{"compound": "hydroxylated monoclinic HfO₂(1̄11) surface (2.3 terminal OH/nm², 2.3 bridging OH/nm²)", "system": "O atom (in C4FeO4; bonded to C; one of 2 alike) of the adsorbed product of the step Fe(CO)5 → Fe(CO)4* + CO, surface coverage 0.76 nm⁻²", "method": "r²SCAN ΔSCF on r²SCAN+rVV10 geometries", "remark": "its lab check passed, but had no case like this; the product may have lower forms; less sure, as electrons probably drifted into a level that the hole pulls down", "core-level O 1s binding energy (from the vacuum level of the adsorbate-free surface, calibrated to one measured line) [eV]": 538.65, "core-level O 1s binding-energy shift (relative to the substrate's own line) [eV]": 3.44, "final-state (screening) part of the O 1s shift (relative to the substrate's own line) [eV]": 0.95}
{"compound": "α-cristobalite SiO₂(101) surface with 4.9 Cl atoms per nm²", "system": "O atom (in O3; bonded to 2 O) of reacted O3 (turned into ClO3 (with Cl from the slab, on Si)), surface coverage 0.61 nm⁻²", "method": "HSE06 ΔSCF on r²SCAN+rVV10 geometries", "remark": "not checked against measurements; other products may be lower; less sure, as electrons probably drifted into a level that the hole pulls down", "core-level O 1s binding-energy shift (relative to O bonded to 2 O in gaseous O3) [eV]": -5.64}